| crystal | system | theory | remark | reacting Si-Cl distance at the transition state [Å] | reacting W-O distance at the transition state [Å] | reacting Si-O distance at the transition state [Å] | reacting W-Cl distance at the transition state [Å] |
|---|---|---|---|---|---|---|---|
| a-SiO2 slab with 4.1 surface OH per nm² | reaction O-[C3H9Si]* + WCl5 → O-WCl4* + [C3H9Si]Cl at a full inhibitor layer of (dimethylamino)trimethylsilane (bound by SiMe3(NMe2) + H* → SiC3H9* + C2H7N; 2.8 per nm²), less one molecule per cell,, 1.45 nm² cell | r²SCAN+rVV10 | an unconfirmed saddle; one patch of a glass that a learned potential made; the slab has a lower form | 3.75 | 1.99 | 2.76 | 2.37 |